Computed values

aluminum nitride (000-1) contacted by TiGa₃
functional: DFT (r2SCAN)
areal energy density of the interface: 1.80 J/m^2

aluminum antimonide (001) contacted by zirconium dodecaboride
functional: DFT (r2SCAN)
areal energy density of the interface: 0.96 J/m^2

beryllium telluride (001) contacted by titanium disilicide
functional: DFT (r2SCAN)
areal energy density of the interface: 1.28 J/m^2

Cd₂SeTe(001) contacted by V₂B₃
functional: DFT (r2SCAN)
areal energy density of the interface: 1.83 J/m^2

aluminum nitride (000-1) contacted by samarium
functional: DFT (r2SCAN)
areal energy density of the interface: 0.23 J/m^2

diamond(001) contacted by Nb₃Au₂
functional: DFT (r2SCAN)
areal energy density of the interface: 3.74 J/m^2

6H-SiC(0001) contacted by Ti₃Rh₅
functional: DFT (r2SCAN)
areal energy density of the interface: 1.45 J/m^2

WGe2 on Ge(001)
functional: DFT (r2SCAN)
areal energy density of the interface: 1.14 J/m^2

silicon(001) contacted by Rh₂Si, with interfacial Ca
functional: DFT (r2SCAN)
areal energy density of the interface: 0.11 J/m^2

Ti3Rh5 on GaN(0001)
functional: DFT (r2SCAN)
areal energy density of the interface: 2.08 J/m^2

AlGaN₂(10-10) contacted by ScIr
functional: DFT (r2SCAN)
areal energy density of the interface: 0.56 J/m^2

LaSi2 on In2AsP(001)
functional: DFT (r2SCAN)
areal energy density of the interface: -0.58 J/m^2

ScNi on GaN(000-1)
functional: DFT (r2SCAN)
areal energy density of the interface: 0.03 J/m^2

indium phosphide (001) contacted by RhSn₂
functional: DFT (r2SCAN)
areal energy density of the interface: 0.73 J/m^2

Hf on F-terminated diamond(111)
functional: DFT (r2SCAN)
areal energy density of the interface: -3.84 J/m^2

ZrB2 on Ge(001)
functional: DFT (r2SCAN)
areal energy density of the interface: 1.77 J/m^2